Simulation summary

Compound  Case  Method  Remark  Barrier height from the separately adsorbed reactants [eV]
reaction MoO2(acac)2* + O* → MoO2(CH3C(O)CC(CH3)O)(acac)* + OH* on Mo(110)  acac: acetylacetonate  rev-vdW-DF2  this method missed its lab check  1.11